Computed values

transition-state theory on r2SCAN+rVV10 gives the reaction O-H* + WCl5 → O-WCl4* + HCl on a-Al$_{2}$O$_{3}$ (7.2 OH/nm²) (1.11 nm² periodic slab, gas held at 10 Pa) (remark: this method missed its lab check on sticking probabilities; a lower path may exist; one patch of a glass that a learned potential made; the slab has a lower form; with estimated vibrations) a log k$_{b}$ (base 10, backward reaction, s⁻¹) at 250 °C of 5.8 and a log10 of the reaction probability at 250 °C of 0.0.
LAK on r2SCAN geometries predicts that an O atom (bonded to 2 Ga and 1 Zn; 3.45 Å from the defect) at an O vacancy (charge 0; the missing O was bonded to 1 Ga and 2 Zn; nearest metals Ga at 1.4 Å, Zn at 1.6 Å, Zn at 2.2 Å, Ga at 3.1 Å and Ga at 3.5 Å) in amorphous Ga-Zn oxide (Ga:Zn = 1:1) (remark: such values missed their lab check; a learned potential made the glass; the sign means little, as η is near 1) has a ¹⁷O C_Q of 4.61 MHz.